## La3AgSnS7 (P63, no. 173), (10-10) surface, S termination above S and La, from the bulk band edges
DFT-HSE06 results
VBM depth below vacuum: 6.33 eV

## beta-Si3N4, C–Al defect pair (CN–AlSi)
DFT-HSE06 results
remark: shallow levels aren't counted
most positive stable net charge: 1 e
lowest stable charge state: -2 e

## baddeleyite (ZrO2), F–Ti defect pair (F_i–Ti_Zr)
DFT-HSE06 results
remark: Ti_Zr–F_i(+1) can rearrange into a lower defect; Ti_Zr–F_i(+1) is lower with its parts further apart; the host may rearrange around Ti_Zr–F_i(+1); a lower state of Ti_Zr–F_i(+1) may be missing; Ti_Zr–F_i can rearrange into a lower defect
net spin magnetic moment m_s at defect charge +1: 2 Bohr magnetons

## BaCu6Ge2S8 (Pbcm), Ge on Cu's site, site 8e at 0.44 0.59 0.55
DFT-HSE06 results
(0/+) thermodynamic transition level above the valence band edge: 0.91 eV
(0/+) thermodynamic transition level below the conduction band edge: 1.18 eV
(−/0) thermodynamic transition level above the valence band edge: 1.38 eV
(−/0) thermodynamic transition level below the conduction band edge: 0.71 eV

## Y3O4Br (Cmcm), C on O's site, site 8f at 0 0.27 0.09
r2SCAN with HSE06 band edges results
remark: further charges may be stable
number of singly occupied orbitals in the +4 charge state: 0.00
number of singly occupied orbitals in the +3 charge state: 1
number of singly occupied orbitals in the +2 charge state: 2
number of singly occupied orbitals in the +1 charge state: 1
number of singly occupied orbitals in the 0 charge state: 2
number of singly occupied orbitals in the -1 charge state: 1

## TlAcI (R-3m, no. 166)
r2SCAN+rVV10 results
calculated lowest direct bandgap including spin-orbit interaction: 0.41 eV

## C5H3CuN5O2 (C2/c, no. 15)
r2SCAN+rVV10 results
calculated monolayer energy gap: 0.86 eV

## ordered MgTe0.5Se0.5 (I-42d, no. 122), Se interstitial (Se_i), at the allowed chemical potentials that minimize its formation energy
r2SCAN+rVV10 with HSE06 band edges results
remark: further charges may be stable
formation energy ΔE_f with the Fermi level at the center of the bandgap: 2.14 eV

## Y3Au3Bi4 (I-43d, no. 220), Fe replacing Y (FeY), at the allowed chemical potentials that minimize its formation energy
r2SCAN+rVV10 with HSE06 band edges results
formation energy in the 0 charge state with the Fermi level at the valence band maximum: 2.78 eV
formation energy in the -1 charge state with the Fermi level at the valence band maximum: 2.80 eV
formation energy in the -2 charge state with the Fermi level at the valence band maximum: 3.35 eV
formation energy in the -3 charge state with the Fermi level at the valence band maximum: 4.64 eV

## MnIrSi (Pnma, no. 62), (1 0 0) surface, Mn termination above Ir
DFT-r2SCAN results
outward relaxation of surface Mn atoms relative to the slab center: -0.28 Å

## TaIrTe4 (Pmn21, no. 31)
r2SCAN+rVV10 results
E_exf: 22.8 meV Å⁻²
exfoliation energy per atom: 91 meV atom⁻¹
Φ_monolayer: 4.53 eV
layer thickness d (between outermost atomic centres): 3.99 Å
centre-to-centre layer separation in the crystal: 6.73 Å

## β-Ga2O3 (C2/m), S on O's site next to Sn on Ga's site
DFT-HSE06 results
remark: S_O–Sn_Ga(+5) may not be converged; shallow levels aren't counted
most positive stable net charge: 5 e

## Na2O2·8H2O (C2/c, no. 15), (0 0 1) surface, OH (out of O2H3) termination above O2H3, from the bulk band edges
r2SCAN+rVV10 results
VBM depth below vacuum: 5.01 eV

## Ba2YAg5S6 (C2/m, no. 12), (0 1 0) surface, Ba2YAg5S6 termination above Ba2YAg5S6, from the bulk band edges
DFT-HSE06 results
electron affinity χ: 2.80 eV

## BaSr3Bi2O (I4mm), (107) surface, ending in Bi over Ba, Sr, O (out of SrO) and Sr
r2SCAN+rVV10 results
work function: 2.80 eV

## BiIn2S4 (Imma, no. 74), (0 1 1) surface, half a layer of Bi termination above In
r2SCAN+rVV10 results
outward relaxation of surface Bi atoms relative to the slab center: -0.37 Å

## Ca2CoSbO6 (P21/c, no. 14), (1 0 -1) surface, 2 O termination above O
r2SCAN+U results
surface energy per unit area: 1.28 J m-2

## Ba2DyNbO6 (Fm-3m, no. 225), O vacancy (VO)
r2SCAN with HSE06 band edges results
remark: further charges may be stable; The perfect crystal gains by a distortion that a defect or a carrier set off in another calculation, so it is probably unstable at 0 K, and these numbers are for the undistorted form
emission FWHM at 300 K for hole capture in charge state +1: 0.63 eV

## K3Al2As3 (P21/m, no. 11), Mn replacing Al (MnAl)
r2SCAN+rVV10 with HSE06 band edges results
emission FWHM at 300 K for electron capture in charge state 0: 0.32 eV

## ZnGa2GeN4 (I-42m, no. 121), Si replacing Ga (SiGa)
DD-RSH-CAM results
(0/+) thermodynamic transition level above the valence band edge: 3.41 eV
(0/+) thermodynamic transition level below the conduction band edge: 0.03 eV

## marcasite-type FeSe2 (Pnnm), I on Se's site, in the growth that favours it most
r2SCAN with HSE06 band edges results
formation energy in the +1 charge state with the Fermi level at the valence band maximum: 2.15 eV
formation energy in the 0 charge state with the Fermi level at the valence band maximum: 3.72 eV

## SrNdCuS3 (Pnma, no. 62), (0 0 1) surface, Sr termination above S, from the bulk band edges
DFT-r2SCAN results
remark: 4f levels left out
VBM depth below vacuum: 3.11 eV

## La2(SeO3)3 (Pnma), Cl on O's site, site 4c at 0.16 0.25 0.07
r2SCAN with HSE06 band edges results
emission FWHM at 300 K for hole capture in charge state -1: 0.64 eV

## Cu2AlSe2S (Cc, no. 9), (1 1 0) surface, Se termination above Al and Se
DFT-r2SCAN results
work function: 5.90 eV

## trigonal LaSc3(BO3)4, (10-11) surface, O termination above O and B, from the bulk band edges
DFT-HSE06 results
VBM depth below vacuum: 7.62 eV

## palmierite-type Ba3V2O8, small electron polaron
DFT-r2SCAN results
polaron stabilization energy: 0.72 eV
depth of the level below the bottom of the conduction band: 1.74 eV
lattice deformation energy: 1.02 eV
hopping barrier: 0.29 eV

## low-temperature monoclinic BiPO4, Li interstitial (Li_i), at the allowed chemical potentials that minimize its formation energy
r2SCAN with HSE06 band edges results
remark: further charges may be stable
formation energy ΔE_f with the Fermi level at the center of the bandgap: 0.25 eV

## Cr2Te4O11 (P21/c), (001) surface, ending in O over O and Te, from the bulk band edges
DFT-HSE06 results
electron affinity χ: 3.08 eV

## Mo0.933Si0.067Te2 (P63/mmc), random alloy
r2SCAN+rVV10 results
⟨d_NN(Mo–Te)⟩: 2.73 Å
⟨d_NN(Si–Te)⟩: 2.73 Å

## zincblende ZnTe, K hopping between interstitial positions, +1 charge state
DFT-HSE06 results
remark: The lowest form's or the saddle's largest moves, in the smaller cell and then in HSE06, add up to over 0.8 Å, so HSE06's value is less sure; this method missed its lab check
barrier to long-range migration in 3D: 1.08 eV

## RbPrTe4 (P4/nbm), (001) surface, ending in half a plane of Rb over 2 Te, from the bulk band edges
DFT-HSE06 results
remark: The ionisation energy lies outside the usual range, so it may be wrong; 4f levels left out
electron affinity χ: 0.93 eV

## β-Cs2SO4, Ba replacing Cs (BaCs), 4c site (0.01, 0.25, 0.2)
r2SCAN with HSE06 band edges results
remark: further charges may be stable
(0/+) thermodynamic transition level above the valence band edge: 5.34 eV
(0/+) thermodynamic transition level below the conduction band edge: 1.68 eV